First-principles data

Formula, Case, Functional, Remark, Result
hydrogen-terminated silicon (111) with one Si-H bond per top-layer atom, "etch step (*Si)GeH2(OH) → *Si(OH) + GeH2(g) (GeH2 leaving), 1.15 nm² cell", r2SCAN+rVV10, -, "change in supercell dipole along the outward surface normal, from the pre-reaction surface to the post-reaction surface free of gaseous products 0.21 e Å"
α-cristobalite SiO2(101) with a surface fluorine density of 4.9 nm⁻², "etch step (*O)3SiF + HF(g) + NH3(g) → (*O)2SiF2 + *OH + NH3(g) (HF breaking the Si-O back bond, with NH3 as the proton's relay), 1.63 nm² cell", r2SCAN+rVV10, the saddle covers only a later part of the step, dipole change Δμ per cell along the outward surface normal (TS minus starting surface) 0.61 e Å